Formula; Case; Method; Remark; Result
Σ13 (431)[-111] symmetric tilt grain boundary in rock-salt MgO; -; r²SCAN; -; radius of the largest interstitial hole, to the nearest nucleus 2.02 Å
bulk tetragonal (P42/nmc) ZrO2; -; one-shot HSE06 on r2SCAN+rVV10 orbitals and geometries; not checked against measurements; energy relative to the bulk monoclinic (P21/c) phase 96.6 meV per cation
one Pt atom on free-standing monolayer 1H-MoTe2 with one Te vacancy in the upper face; at the transition state for passing through; r2SCAN+rVV10; -; "height above the sheet's mid-plane -2.13 Å; Bader charge of Pt -0.61 e; Hirshfeld moment of Pt 0.01 μB; net spin moment 0 μB; shortest Pt-Te distance 2.45 Å; shortest Pt-Mo distance 2.47 Å"
the reaction CHNH2* → NH2* + CH* on Si/Ti-terminated C54-TiSi2(131) (axes a < b < c); -; r2SCAN+rVV10//rev-vdW-DF2; not checked against measurements; reaction energy (each species adsorbed separately) -0.85 eV